[r2SCAN] a-GaZnO (Ga:Zn = 1:1), O atom (bonded to 3 Zn; 3.87 Å from the defect) at an O vacancy holding two H (charge 0; as two H on metals; the missing O was bonded to 2 Ga and 1 Zn; nearest metals Ga at 1.8 Å, Zn at 1.9 Å, Ga at 2.2 Å, Zn at 3.2 Å and Ga at 3.2 Å) (remark: such values missed their lab check; a learned potential made the glass): C_Q(¹⁷O) = 4.61 MHz, EFG tensor asymmetry = 0.16
[HISS] O_3≡Si• defect near the SiO2/Si(001) interface (model 4), 3.8 Å into the amorphous SiO2 from interface 1, total charge 0, reaction: Si• + H2 → Si-H + H (remark: one path at one site in one model; the same calculation in HSE06 missed its lab check): activation energy of the forward reaction = 0.42 eV, backward barrier = 0.25 eV, reaction energy = 0.17 eV
[HSE06 on r2SCAN geometries] a-InGaO (In:Ga = 1:5), O atom (bonded to 3 Ga; 2.98 Å from the defect) at an O vacancy (charge +2; the missing O was bonded to 3 Ga; nearest metals Ga at 1.7 Å, Ga at 2.1 Å, Ga at 2.2 Å, Ga at 2.4 Å and Ga at 3.2 Å) (remark: such values missed their lab check; a learned potential made the glass): C_Q(¹⁷O) = 6.26 MHz
[CCSD(T) with measured sublimation enthalpies] the reaction Ru(tmm)(CO)3(g) + H2(g) → Ru(s) + 2 C2H4(g) + 3 CO(g), tmm: trimethylenemethane: heat of reaction at 298 K (ΔH) = 1.69 eV
[r2SCAN on HSE06 geometries] α-quartz SiO2 (P3_221, #154), complex of a missing Si atom and a F dopant on an O site (v_Si–F_O), charge 0, spin 1/2, about C1 symmetry, nucleus: Si with 4 O at 1.61 to 1.62 Å, 3.29 Å from the atom with the most spin (remark: the isotropic part lacks core polarization): isotropic ²⁹Si hyperfine parameter A_iso = 1.07 MHz, ²⁹Si anisotropic hyperfine parameter b (with A∥ = a + 2b) = -0.65 MHz
[PBEsol on r2SCAN geometries] ZnTe (F-43m, #216), extrinsic (extra-plane) stacking fault on (111) (remark: not checked against measurements): fault energy per unit area = 21.0 mJ/m²
[r2SCAN + spin-orbit coupling] L10 PdCd (remark: not checked against measurements): electron-phonon coupling constant λ = 0.143, λtr (∥ a) = 0.154, transport electron-phonon coupling constant λtr along c = 0.147, Allen-Dynes logarithmic average phonon frequency = 11.4 meV
[optB88-vdW//rev-vdW-DF2] an adlayer of CH3 on Cu(111), 0.9 nm² cell (remark: a forced packing, past saturation): average adsorption energy per adsorbate at a coverage of 12.2 nm⁻² (negative if bound) = -0.81 eV